Simulation summary

The etch step (*O)3Si(CH3) + HF(g) + NH3(g) → (*O)2SiF(CH3) + *OH + NH3(g) (HF breaking the Si-O back bond, with NH3 as the proton's relay) on amorphous SiO2 slab with 4.1 Si-bound CH3 groups per nm² of surface (at the Si that starts bonded to O at 1.62, O at 1.64, O at 1.67 and C at 1.85 Å, whose 1.62 Å bond breaks, 1.45 nm² cell) was studied in r2SCAN+rVV10 (remark: this method missed its lab check on barriers; may include the release of crowding strain; one patch of a glass that a learned potential made; one site of one small amorphous model), where its E_a (from the adsorbed state) equals 0.58 eV, its transition state energy E_TS referenced to the free reactants equals -0.55 eV and its reverse activation barrier with respect to the adsorbed final state equals 0.21 eV.

The reaction Cl* + H* → HCl(g) (recombinative desorption) at the two atoms of one dimer (Si-Cl and Ge-H) on otherwise Cl-covered Si(001) with a (2×1) reconstruction (2.36 nm² cell) was studied in ωB97M-V//r2SCAN+rVV10 with a CCSD(T) cluster correction (remark: r2SCAN+rVV10 missed its lab check on barriers), where its reaction barrier equals 2.25 eV, its E_b,rev referenced to the adsorbed products equals 0.13 eV and its E_a,overall incl. desorption (largest energy increase from any state to a later one) equals 2.65 eV.

The reaction AlCl3(g) → AlCl2* + Cl* (dissociative adsorption) at two bonded surface atoms (bare Si and bare Si) on otherwise H-covered Si(110) (1.25 nm² cell) was studied in r2SCAN+rVV10 (remark: this method missed its lab check on barriers; a higher saddle may lie on the way; the saddle covers only a later part of the step), where its forward barrier from the beginning of the reaction path equals 0.05 eV, its relative energy of the transition state (zero = separated reactants) equals -2.09 eV and its barrier for the reverse reaction equals 0.02 eV.

The reaction HCOOH → CHO2* + H* (by C-H scission) on bare Cu(111) surface (0.88 nm² cell) was studied in r2SCAN+rVV10 (remark: this method missed its lab check on barriers), where its activation barrier relative to the adsorbed state equals 1.09 eV and its ΔE_TS (vs. separated reactants) equals 0.49 eV.

Within r2SCAN+rVV10, the reaction Cl* + H* → HCl(g) (recombinative desorption) at the two atoms of one dimer (Si-Cl and C-H) on otherwise H-covered Si(001) with a (2×1) reconstruction (2.36 nm² cell) (remark: this method missed its lab check on barriers; a lower path may exist) is found to have a reaction barrier of 2.93 eV, an E_b,rev referenced to the adsorbed products of 0.11 eV and an E_a,overall incl. desorption (largest energy increase from any state to a later one) of 3.21 eV.

The reaction C6H17N2Si* + H2 → SiMe2(NMe2)2 + H* at a full inhibitor layer of bis(dimethylamino)dimethylsilane (bound by SiMe2(NMe2)2 → SiC6H17N2* + ½ H2; 0.7 per nm²) on bare Co(0001) surface (1.47 nm² cell) was studied in rev-vdW-DF2//r2SCAN+rVV10 (remark: r2SCAN+rVV10 missed its lab check on layers' densities and losses; a higher saddle may lie on the way; includes a rearrangement of the surface), where its activation barrier relative to the adsorbed state equals 0.46 eV.

Within ωB97M-V//r2SCAN+rVV10, the ligand transfer F* + SiCl2(CH3)2 → Cl* + SiFCl(CH3)2, which hands Cl to a top Sn atom (originally bonded to 6 F) on SnF4(001) (1.65 nm² cell) (remark: r2SCAN+rVV10 missed its lab check on barriers; a higher saddle may lie on the way) is found to have an E_a from the adsorbed state of 0.69 eV, an apparent activation barrier relative to the separated reactants of 0.35 eV, a reverse barrier height referenced to the adsorbed products of 1.64 eV and an E_a,overall (largest rise from any state to a later one, incl. desorption) of 0.69 eV.

Within HSE06-D3(BJ)//r2SCAN+rVV10, the reaction O-Sn(OMe)3* + H2O → O-Sn(OH)(OMe)2* + MeOH (co-reactant's ligand exchange; following O-H* + Sn(OMe)4 → O-Sn(OMe)3* + MeOH; the grafted Sn is bonded to one O and one OH of the surface) on amorphous InGaZnO4 with 6.9×10¹⁴ OH/cm² (1.16 nm² cell) (remark: r2SCAN+rVV10 missed its lab check on barriers; a higher saddle may lie on the way; one patch of a glass that a learned potential made; the barrier may be largely the molecule's release from another site) is found to have an E_a from the adsorbed state of 1.01 eV, a relative energy of the transition state (zero = separated reactants) of 0.02 eV, an E_b,rev referenced to the adsorbed products of 0.70 eV and an E_a,overall incl. desorption (largest energy increase from any state to a later one) of 1.20 eV.

The etch step *AlF3 + HF(g) → *AlF3-F + H (on 1 O) (HF splitting its H-F bond) on fluorinated α-Al2O3(0001), with 15.3 bridging F per nm² (1.37 nm² cell) was studied in HSE06-D3(BJ)//r2SCAN+rVV10 (remark: not checked against measurements; a lower path may exist; a surface atom is also pulled from its site), where its E_a (from the adsorbed state) equals 4.01 eV and its transition state energy E_TS referenced to the free reactants equals 3.87 eV.

The reaction C3H7Cl2Si* + H2O → C3H8Cl2OSi + H* at a full inhibitor layer of trichloro(propyl)silane (bound by Si(nPr)Cl3 + H* → SiC3H7Cl2* + HCl; 2.5 per nm²) on amorphous HfO2 with 6.7 OH per 100 Å² of surface (1.19 nm² cell) was studied in r2SCAN+rVV10 (remark: this method missed its lab check on layers' densities and losses; a higher saddle may lie on the way; a lower path may exist; one patch of a glass that a learned potential made; other bonds change too), where its activation barrier relative to the adsorbed state equals 1.63 eV and its ΔE_TS (vs. separated reactants) equals 0.80 eV.

The reaction N-H* + RuO4 → N-RuO3(OH)* on amorphous Si3N4 with 4.3 F and 4.3 NH per nm² (1.16 nm² cell) was studied in HSE06-D3(BJ)//r2SCAN+rVV10 (remark: r2SCAN+rVV10 missed its lab check on barriers; a lower path may exist; its edge-sharing tetrahedra may be unusually reactive; one patch of a glass that a learned potential made; the slab has a lower form), where its activation barrier relative to the adsorbed state equals 2.08 eV and its ΔE_TS (vs. separated reactants) equals 1.46 eV.

Within optB88-vdW//r2SCAN+rVV10, the reaction O-H* + MoO2Br2 → O-MoOBr2(OH)* on amorphous WO3 with an OH density of 4.1 nm⁻², as a model of native W oxide (1.46 nm² cell) (remark: r2SCAN+rVV10 missed its lab check on barriers; a lower path may exist; one patch of a glass that a learned potential made) is found to have an activation barrier relative to the adsorbed state of 0.67 eV and a ΔE_TS (vs. separated reactants) of -0.16 eV.

Within rev-vdW-DF2 on r2SCAN+rVV10 geometries, the reaction Si-O + H2O → Si-OH + H-O of one molecule with one Si-O bond in vitreous Hf2Si2O5N2 (at one 1.64 Å bond picked for a low transition state, with the attacked Si bonded to 3 O and 1 N, and the leaving O to 1 Si and 2 Hf at angles of 90° and 138° to the bond) (remark: barely checked against measurements; a learned potential made the glass; other bonds change too; probably about 0.2 eV too low, to judge by coupled cluster on molecules; the search is unsure in glasses with a metal; includes the molecule's move from another atom, where it may react more easily; the attacked bond doesn't fully break) is found to have a ΔE‡ relative to the molecule's lowest minimum beside the bond of 0.68 eV.

The reaction GaCl3(g) + NH2* → NH(GaCl2)* + HCl(g) (exchange with a surface group; the two bonds swap partners) at a surface Ga atom on otherwise hydrogen-covered GaN(0001) surface (H on three top atoms in four, a neighbouring Ga bears H, 1.05 nm² cell) was studied in r2SCAN+rVV10 (remark: not checked against measurements; the surface rearranged as it relaxed), where its E_a from the adsorbed state equals 1.75 eV, its relative energy of the transition state (zero = separated reactants) equals -0.75 eV, its E_b,rev referenced to the adsorbed products equals 0.03 eV and its E_a,overall incl. desorption (largest energy increase from any state to a later one) equals 2.08 eV.

Within rev-vdW-DF2 on r2SCAN+rVV10 geometries, the reaction P=O + H2O → P(OH)-OH of one molecule with one P=O bond in borophosphosilicate glass with three B and two P to 14 Si (modelled as Si28B6P4O75) (at one 1.45 Å bond picked for a low transition state, with the attacked P bonded to 4 O, and the double bond's O to 1 P) (remark: barely checked against measurements; the glass is a bond-switching model; other bonds change too; probably about 0.2 eV too low, to judge by coupled cluster on molecules; the highest of 2 saddles; includes the molecule's move from another atom, where it may react more easily; a higher saddle may lie on the way) is found to have a ΔE‡ relative to the molecule's lowest minimum beside the bond of 0.52 eV.

Within HSE06-D3(BJ)//r2SCAN+rVV10, the etch step *ZrF + HF(g) → *ZrF-F + H (on 1 O) (HF splitting its H-F bond; once the site has reacted with 1 HF) on clean (-111) facet of m-ZrO2 (1.33 nm² cell) (remark: not checked against measurements; a higher saddle may lie on the way; the saddle covers only a later part of the step) is found to have a barrier height measured from the initial state of the reaction path of 0.13 eV, an apparent activation barrier relative to the separated reactants of -1.38 eV and an overall activation energy, taken as the largest climb from any state to a later one of 0.13 eV.

The reaction H* + H* → H2(g) (recombinative desorption) at neighbouring atoms of two dimers in one row (Si-H and Si-H) on hydrogen-covered silicon (001)-2×1 surface with a single arsenic atom in the nearest like top-layer site without a bond to the reaction site (no H on As, 2.36 nm² cell) was studied in HSE06-D3(BJ)//r2SCAN+rVV10 (remark: r2SCAN+rVV10 missed its lab check on barriers), where its reaction barrier equals 2.32 eV, its E_b,rev referenced to the adsorbed products equals 0.07 eV and its E_a,overall incl. desorption (largest energy increase from any state to a later one) equals 2.33 eV.

Within rev-vdW-DF2 on r2SCAN+rVV10 geometries, the reaction Si-O + H2O → Si-OH + H-O of one molecule with one Si-O bond in vitreous Zn2SiO4 (at one 1.62 Å bond picked for a low transition state, with the attacked Si bonded to 4 O, and the leaving O to 1 Si and 2 Zn at angles of 95° and 142° to the bond) (remark: barely checked against measurements; a learned potential made the glass; other bonds change too; probably about 0.2 eV too low, to judge by coupled cluster on molecules; the search is unsure in glasses with a metal; includes the molecule's move from another atom, where it may react more easily; the attacked bond doesn't fully break) is found to have a ΔE‡ relative to the molecule's lowest minimum beside the bond of 0.57 eV.

The reaction Mo(NtBu)2(NMe2)2 → Mo(NtBu)2(NMe2)* + NMe2* (Mo(NtBu)2(NMe2)2 = bis(tert-butylimido)bis(dimethylamido)molybdenum) at a full inhibitor layer of (dimethylamino)trimethylsilane (bound by SiMe3(NMe2) → SiC5H14N* + ½ H2; 2.0 per nm²) on bare W(110) surface (1.48 nm² cell) was studied in optB88-vdW//r2SCAN+rVV10 (remark: not checked against measurements; an unconfirmed saddle; its electronic state is in doubt; the inhibitors move aside, over an unknown barrier), where its activation barrier relative to the adsorbed state equals 2.60 eV.

The reaction N-H* + HfCp2Me2 → N-Hf(C5H5)2Me* + CH4 (HfCp2Me2 = bis(cyclopentadienyl)dimethylhafnium) on AlN(0001), with NH2 on three in four of the top Al atoms and NH3 on the rest (1.00 nm² cell) was studied in rev-vdW-DF2//r2SCAN+rVV10 (remark: r2SCAN+rVV10 missed its lab check on barriers; a higher saddle may lie on the way; an approximate top, which may be no true saddle; the polar slab has an unscreened field; the saddle may be that of another motion), where its activation barrier relative to the adsorbed state equals 2.25 eV and its ΔE_TS (vs. separated reactants) equals 1.66 eV.

Within rev-vdW-DF2//r2SCAN+rVV10, the reaction OH* + BuSH → SBu* + H2O (BuSH = butanethiol) on amorphous Ta2O5 with 4.7 OH per 100 Å² of surface (1.27 nm² cell) (remark: r2SCAN+rVV10 missed its lab check on barriers; a lower path may exist; one patch of a glass that a learned potential made; the slab has a lower form) is found to have an activation barrier relative to the adsorbed state of 1.09 eV and a ΔE_TS (vs. separated reactants) of -0.05 eV.

Within PBE0-D3(BJ) on r2SCAN+rVV10 geometries, the reaction Si-H + H2 → Si-H + H2 of one molecule with one Si-H bond in amorphous Si:H at 10 at.% H concentration (cell composition H12Si108) (at one 1.49 Å bond picked for a low transition state, with the attacked Si bonded to 2 H and 2 Si, and the leaving H to 1 Si) (remark: barely checked against measurements; a learned potential made the glass; other bonds change too; probably about 0.2 eV too low, to judge by coupled cluster on molecules; the highest of 2 saddles; a higher saddle may lie on the way) is found to have a ΔE‡ relative to the molecule's lowest minimum beside the bond of 2.03 eV.

Within rev-vdW-DF2 on r2SCAN+rVV10 geometries, the reaction Si-C + H2O → Si-OH + H-C of one molecule with one Si-C bond in amorphous SiBCN with 8% H (modelled as Si28B24N54C8H10) (at one 1.82 Å bond picked for a low transition state, with the attacked Si bonded to 3 N and 1 C, and the leaving C to 1 B and 2 Si at angles of 106° and 133° to the bond) (remark: barely checked against measurements; the glass is a bond-switching model; other bonds change too; this glass's gap and easiest reactions may be those of defects; probably about 0.2 eV too low, to judge by coupled cluster on molecules; the attacked bond doesn't fully break) is found to have a ΔE‡ relative to the molecule's lowest minimum beside the bond of 0.66 eV.

Within HSE06-D3(BJ)//r2SCAN+rVV10 with a ωB97M-V cluster correction, the reaction H* + H* → H2(g) (recombinative desorption) at two bonded surface atoms (Ge-H and Ge-H) on hydrogen-terminated Ge(110) surface (1.36 nm² cell) (remark: r2SCAN+rVV10 missed its lab check on barriers) is found to have a reaction barrier of 2.86 eV and an E_b,rev referenced to the adsorbed products of 1.46 eV.